1. Ta2TiSi2C5 (space group P3m1), P3m1 order with 30% unlike pairs: PBEsol DOS within ~0.4 eV of E$_{F}$ 0.292 states/eV per atom, energy per atom referenced to the P3m1-ordered phase with 20% unlike pairs 19.03 meV atom⁻¹
2. NiCs$_{2}$H$_{5}$ (space group P4/mmm, No. 123): r²SCAN DOS within ~0.4 eV of E$_{F}$ 0.099 states/eV per atom, Voigt–Reuss–Hill shear modulus 13.14 GPa, VRH Young's modulus 32.44 GPa, single-crystal elastic constant C11 44.33 GPa, single-crystal elastic constant C12 1.50 GPa, single-crystal elastic constant C13 12.81 GPa
3. YHfPt6 (space group Amm2): PBEsol DOS within ~0.4 eV of E$_{F}$ 0.460 states/eV per atom, relative energy vs. P4/mmm ordering 2.954 meV atom⁻¹
4. YAl2Hf3C5N (space group P1), on the lattice of YSc2Hf3C5N: r²SCAN DOS within ~0.4 eV of E$_{F}$ 0.401 states/eV per atom
5. Au8Ba2Bi3P (space group Pm): r²SCAN DOS within ~0.4 eV of E$_{F}$ 0.266 states/eV per atom
6. Co$_{6}$W$_{7}$ (space group R$\bar{3}$m, No. 166), -2.4% biaxial strain in the (10-10) plane: HSEsol DOS within ~0.4 eV of E$_{F}$ 0.474 states/eV per atom
7. Nb3WPt4Si4 (space group Pm): PBEsol DOS within ~0.4 eV of E$_{F}$ 0.571 states/eV per atom
8. Sc2TeSe (space group Cm): mTASK DOS within ~0.4 eV of E$_{F}$ 0.515 states/eV per atom
9. MgCoAgIn (space group P-42m): PBEsol DOS within ~0.4 eV of E$_{F}$ 0.648 states/eV per atom, electron spin polarization in an energy window around E$_{F}$ -30.75 %, largest local magnetic moment (spin contribution) 1.124 μB
10. ZnAl2B6 (space group P6/mmm, No. 191), P6/mmm order with 42% unlike pairs: TM DOS within ~0.4 eV of E$_{F}$ 0.113 states/eV per atom, energy per atom referenced to the P6/mmm-ordered phase with 50% unlike pairs -2.480 meV atom⁻¹
11. ZnPtHfMg (space group P$\bar{4}$2m, No. 111): HSE06 DOS within ~0.4 eV of E$_{F}$ 0.304 states/eV per atom
12. C12H8Br2AgN4 (space group P-1), on the lattice of C12H8Br2CuN4: HSE06+D3(BJ) (remark: doubtful: a missing or small moment may come from starting with too little spin, or none) DOS within ~0.4 eV of E$_{F}$ 0.104 states/eV per atom